First-principles data

compound, symmetry, system, method, result
NaNiAs, P4/nmm, "wavelength: 633, thickness: 10", GGA-PBEsol, "minimum principal-axis plasma energy ħω_p,min 2.78 eV; avg. imaginary dielectric constant from band-to-band transitions (800–2500 nm) 8.6"
AlOI, Pca2₁, -, optB86b-vdW, atomic volume 22.8 A^3/atom
LiNb2O4H, R-3m, -, "r2SCAN, averaged at 300 K", ⟨m_h*⟩ 0.72 m_0
YBrCl4, P21, no spin, r2SCAN+rVV10, density 3.36 g/cm³; cohesive energy per atom 3.68 eV per atom
NaAl₅Ge, I4/mmm, -, r2SCAN+rVV10, magnetic moment 0.00 μB per atom
CsH, Pm3̄m, -, r2SCAN+rVV10, magnetic moment 0.00 μB per atom
CsSn(CO₃)F, Cm, -, GW (G0W0@r2SCAN), calculated bandgap 5.88 eV
Pb₃SnSe₃I₂, P3m1, -, HSE, calculated min. direct gap 1.08 eV
NpHf₄C₅, I4/mmm, -, DFT-LDA, inverse absorption coefficient α⁻¹ at 30.4 nm from time-dependent density functional theory 8.6 nm; inverse absorption coefficient α⁻¹ at 58.4 nm from time-dependent density functional theory 9.5 nm; TD-DFT reflectivity R at λ = 30.4 nm 2.46 %; TD-DFT reflectivity R at λ = 58.4 nm 14.2 %
Hg₅SbTe₄, I4̄m2, -, r2SCAN+rVV10, atomic volume 34.4 A^3/atom
Cu2HfTe3, C2/m, -, HSE, calculated min. direct gap 0.79 eV
wurtzite-derived Zn₂SbN₃, -, -, "a calculation of effective masses (r2SCAN on HSE06's structure, without spin-orbit coupling)", ⟨m_h*⟩ 1.55 m_0; electron density-of-states effective mass 0.10 m_0; electron effective mass in the lightest direction 0.10 m_0; electron effective mass in the heaviest direction 0.13 m_0; vertical energy gap from the conduction band edge to the next band up 2.63 eV; hole density-of-states effective mass 2.19 m_0